ScRh₂Si₂ (No. 139) / r2SCAN meta-GGA / net magnetic moment μ 0.0 μ_B/atom
NaMn₂FeO₄ (No. 82) / r2SCAN+U / net magnetic moment μ 0.6 μ_B/atom
CeScS₂ (No. 227) / DFT (PBE) / net magnetic moment μ 0.0 μ_B/atom
ZrIrGe (No. 62) / DFT (PBE) / net magnetic moment μ 0.0 μ_B/atom
Tl₂BaO₄ (No. 227) / r2SCAN meta-GGA / net magnetic moment μ 0.0 μ_B/atom
HfSnO₄ (No. 13) / r2SCANh / net magnetic moment μ 0.0 μ_B/atom
Sr2ZnTl (Fm-3m) / r2SCAN meta-GGA / net magnetic moment μ 0.0 μ_B/atom
SrPd₂AuGa₂ (No. 65) / r2SCAN meta-GGA / net magnetic moment μ 0.0 μ_B/atom
AgAuTe (No. 63) / r2SCAN+rVV10 / net magnetic moment μ 0.0 μ_B/atom
Nb₄C₂Te₃ (No. 187) / DFT (PBE) / net magnetic moment μ 0.0 μ_B/atom
Sr2PO3F3 (Cc) / r2SCAN meta-GGA / net magnetic moment μ 0.0 μ_B/atom
Sc₂MgGa₂ (No. 127) / DFT (PBE) / net magnetic moment μ 0.0 μ_B/atom